Calculations on a neutral vacant Si site (next to 2 C) in disilicon carbide (Si2C) (I-4m2, no. 119) (54-atom cell, Si-rich) with HSE06 (remark: doubtful: it includes the strain energy of another functional's geometry) yield a formation energy of 0.31 eV. With r2SCAN, we obtain for Pb substituting for Mg in Mg2C (Fm-3m) (1 in 32) (remark: doubtful) a net spin moment of the cell of 0.222 μB and a largest spin moment on one atom of 0.037 μB.